Simulation summary

| Compound | Space group | Theory | Remark | Net magnetic moment [μB/atom] |
|---|---|---|---|---|
| TlRbCs<sub>2</sub>Br<sub>6</sub> | Fm-3m | HSEsol | - | 0.00 |
| Mn<sub>3</sub>Zn<sub>2</sub>CuO<sub>8</sub> | C2/m | r²SCAN | - | 0.29 |
| SrNi3O6 | P2/m | r²SCAN | - | 0.00 |
| Ni<sub>4</sub>K<sub>3</sub>O<sub>8</sub> | R-3m | r²SCAN+rVV10 | the magnetic order is undecided | 0.20 |
| RhCuSr<sub>2</sub>O<sub>6</sub> | I4/m | r²SCAN | - | 0.40 |
| LiYPtSn | F-43m | PBE | - | 0.00 |
| Ni3Pd3Te4 | Cm | r²SCAN | - | 0.00 |
| AgCs<sub>2</sub>FrAt<sub>4</sub> | I-42m | r²SCAN+rVV10 | - | 0.00 |